Simulation summary

grain boundary diffusion of S along the Σ7 (321)[-111] symmetric tilt boundary in fcc Cu
functional: r2SCAN meta-GGA
remark: this method missed its lab check
Ea along [-111], with any defect formation energy included: 1.24 eV
Ea along [1-45], with any defect formation energy included: 1.24 eV

Nb diffusion along the Σ17 (530)[001] symmetric tilt grain boundary in bcc Mo
functional: RPBE
remark: the same calculation in r2SCAN missed its lab check
Ea along [001], with any defect formation energy included: 2.90 eV
Ea along [3-50], with any defect formation energy included: 3.06 eV

H interface diffusion at the Mo(110) ∥ Ru(0001) CSL interface, matched at 15:16 surface cells, rotated by 24.7°, Ru strained by 3% and 0.9%
functional: RPBE
remark: the same calculation in r2SCAN missed its lab check; an idealized interface
Ea along [-111], with any defect formation energy included: 0.46 eV
Ea along [1-12], with any defect formation energy included: 0.46 eV
activation energy in the easiest direction minus the bulk value: 0.30 eV
activation energy in the easiest direction minus the bulk value, plus the segregation energy: -0.17 eV

boundary diffusion of Mg in hcp Ru along the (11-21)[1-100] symmetric tilt boundary
functional: RPBE
remark: the same calculation in r2SCAN missed its lab check
Ea along [1-100], with any defect formation energy included: 3.01 eV
Ea along [11-2-6], with any defect formation energy included: 3.01 eV
activation energy in the easiest direction minus the bulk value: -1.53 eV
activation energy in the easiest direction minus the bulk value, plus the segregation energy: -2.08 eV

C diffusion along the Σ9 (221)[1-10] symmetric tilt grain boundary in fcc Au
functional: r2SCAN meta-GGA
remark: this method missed its lab check
Ea along [1-10], with any defect formation energy included: 0.43 eV
Ea along [11-4], with any defect formation energy included: 0.70 eV
activation energy in the easiest direction minus the bulk value: -0.09 eV
activation energy in the easiest direction minus the bulk value, plus the segregation energy: -0.67 eV

Mg diffusion along the Σ5 (310)[001] symmetric tilt grain boundary in fcc Rh
functional: DFT (PBEsol)
remark: the same calculation in r2SCAN missed its lab check; may depend on the cell's width
Ea along [001], with any defect formation energy included: 2.01 eV
activation energy in the easiest direction minus the bulk value: -1.91 eV
activation energy in the easiest direction minus the bulk value, plus the segregation energy: -2.50 eV

lateral Ta diffusion within the coincidence-lattice interface of Ir(111) on Ti-terminated TiN(111), matched at 16:13 surface cells, rotated by 13.9°, TiN strained by 0.8% and 0.8%
functional: DFT (PBEsol)
remark: the same calculation in r2SCAN missed its lab check; an idealized interface; metastable, as the host can rebuild around the defect
Ea along [-101], with any defect formation energy included: 4.14 eV
Ea along [1-21], with any defect formation energy included: 4.14 eV
activation energy in the easiest direction minus the bulk value: -0.59 eV
activation energy in the easiest direction minus the bulk value, plus the segregation energy: -0.45 eV

Re diffusion along the Σ11 (113)[1-10] symmetric tilt grain boundary in fcc Ir
functional: DFT (PBEsol)
remark: the same calculation in r2SCAN missed its lab check
Ea along [1-10], with any defect formation energy included: 3.31 eV
Ea along [33-2], with any defect formation energy included: 4.89 eV

B diffusion along the coincidence interface of W(001) with TiN(001), matched at 8:9 surface cells, rotated by 45°, TiN strained by -0.2% and -0.2%
functional: RPBE
remark: the same calculation in r2SCAN missed its lab check; an idealized interface
Ea along [010], with any defect formation energy included: 2.97 eV
Ea along [-100], with any defect formation energy included: 2.97 eV
activation energy in the easiest direction minus the bulk value: 1.40 eV
activation energy in the easiest direction minus the bulk value, plus the segregation energy: -2.40 eV

bcc W Σ9 (114)[1-10] symmetric tilt grain boundary, Si diffusion
functional: DFT (PBEsol)
remark: the same calculation in r2SCAN missed its lab check; may depend on the cell's width
Ea along [22-1], with any defect formation energy included: 4.77 eV
activation energy in the easiest direction minus the bulk value: -2.91 eV
activation energy in the easiest direction minus the bulk value, plus the segregation energy: -4.47 eV

O diffusion along the coincidence interface of Cu(111) with Al-terminated wurtzite AlN(0001), matched at 13:9 surface cells, rotated by 13.9°, AlN strained by -2.2% and -2.2%
functional: DFT (PBEsol)
remark: the same calculation in r2SCAN missed its lab check; an idealized interface
Ea along [-101], with any defect formation energy included: 0.69 eV
Ea along [1-21], with any defect formation energy included: 0.69 eV
activation energy in the easiest direction minus the bulk value: 0.11 eV
activation energy in the easiest direction minus the bulk value, plus the segregation energy: -2.39 eV

N diffusion along the coincidence interface of Ru(0001) with Ta-terminated WC-type TaN(0001), matched at 16:13 surface cells, rotated by 13.9°, TaN strained by 2.2% and 2.2%
functional: RPBE
remark: the same calculation in r2SCAN missed its lab check; an idealized interface
Ea along [2-1-10], with any defect formation energy included: 2.19 eV
Ea along [01-10], with any defect formation energy included: 2.19 eV
activation energy in the easiest direction minus the bulk value: 1.31 eV
activation energy in the easiest direction minus the bulk value, plus the segregation energy: -1.55 eV